Computed values

We ran r2SCAN+rVV10 on the reaction O-H* + HfI4 → O-HfI3* + HI at a full inhibitor layer of acetylacetone (enol) (bound by Hacac + OH* → C5H7O2* + H2O; 3.3 per nm²) on a-HfO₂ (6.7 OH/nm²) (supercell area of 1.19 nm²) (remark: not checked against measurements; a surface atom is drawn up, over an unknown barrier; an unconfirmed saddle; one patch of a glass that a learned potential made) and found that its TS energy relative to separated reactants is 0.69 eV, its activation barrier relative to the adsorbed state is 1.26 eV and its ΔE_TS, inhibited minus uninhibited surface, each at its best site is 2.83 eV. We ran RPBE on r2SCAN geometries on Mo_i in amorphous TaC (geometry-optimized from the largest cavities, site average) (remark: not checked against measurements; a learned potential made the glass; the glass settled further at some sites) and found that its solution energy with respect to elemental bulk Mo is -0.44 eV.